Calculated properties

threefold-coordinated F adjacent to Ti in polar HfO₂ at Δμ(O) = −4.5 eV / r2SCAN (Freysoldt) / first-electron trap depth: 2.10 eV / relaxation energy for the first trapped electron: 0.876 eV / E_binding: 0.0635 eV